Simulation summary

Task: estimate the r²SCAN+rVV10 result for FrK₂I₃ (P3̄m1).
Answer: formation enthalpy -1.68 eV atom⁻¹